First-principles data

r2SCAN predicts that the Ca2Mg2Zn15(0001) surface in #166 (remark: on the CaZn6 side of (0001), next to Ca and Zn) has an activation barrier E_a for dissociative adsorption of H2(g) calculated with the r2SCAN functional of 0.393 eV, an activation barrier E_a for H2(ads) dissociation calculated with the r2SCAN functional of 0.48 eV, a r2SCAN TS energy for H2 dissociation relative to the gas-phase molecule and clean surface of 0.39 eV and a dissociative chemisorption energy of H2 with fragments on neighbouring sites at the r²SCAN level of -0.59 eV.
r2SCAN predicts that the (001) surface of TaTeS in P21/m (remark: on (001), next to Te) has an activation barrier E_a for dissociative adsorption of H2(g) calculated with the r2SCAN functional of 1.798 eV, a dissociative chemisorption energy of H2 with fragments on neighbouring sites at the r²SCAN level of 1.16 eV and a r2SCAN TS energy for H2 dissociation relative to the gas-phase molecule and clean surface of 1.80 eV.
r2SCAN gives the (11-21) surface of ZrOsGe in P-62m (remark: on the OsGe side of (11−21), with the saddle 0.10 eV below the gas) an activation barrier E_a for dissociative adsorption of H2(g) calculated with the r2SCAN functional of 0 eV.
r2SCAN gives the Y2Co2In(0 1 0) surface in #65 (remark: on the Y side of (010), next to Y) an activation barrier E_a for dissociative adsorption of H2(g) calculated with the r2SCAN functional of 0.01 eV.